First-principles data

Q: What does SevenNet-0 (machine-learned potential) give for SiTa3 (space group I-4, No. 82)?
A: The volume is 17.0 Å³/atom.

Task: estimate the DFT (r2SCAN) result for the IrZnZr2 (0 1 0) surface (space group P21/m, No. 11) (6.5 Å thin film).
Answer: surface energy 1.90 J/m2

Q: What does DFT (r2SCAN) give for the (001) surface of CaAgGe2 (space group Pnma) (11.1 Å film)?
A: The mean distance to the nearest neighbour is 2.700 Å, the distance between the film's outermost nuclei is 8.886 Å and the shortest distance between two atoms is 2.548 Å.

Task: estimate the DFT-PBEsol result for a neutral manganese-on-rhodium antisite in Hf2MnRh (space group P4/mmm, No. 123) (32-site supercell, all Δμ = 0 relative to the elemental phases).
Answer: formation energy 1.87 eV

Q: What does HISS give for a chlorine substitutional on selenium (4-fold site) in InRh4Se8 (space group I-4m2, No. 119) (1 out of 16)?
A: The density of states within about 0.4 eV of the Fermi level is 0.341 states/eV per atom.

Task: estimate the DFT (r2SCAN) result for the Pd5SiZn2 (1 0 0) surface (space group Pbam, No. 55) (5.4 Å thin film).
Answer: work function 4.38 eV

Task: estimate the DFT-PBEsol result for the PtRh4Ta5 (1 0 1) surface (space group P4/mmm, No. 123) (11.2 Å thin film).
Answer: work function 4.24 eV

Q: What does hybrid DFT (HSE06) give for the Al3V5 (1 0 0) surface (space group I4/mmm, No. 139) (5.5 Å thin film) (remark: doubtful: it includes the strain energy of another functional's geometry)?
A: The surface energy is 2.21 J/m2.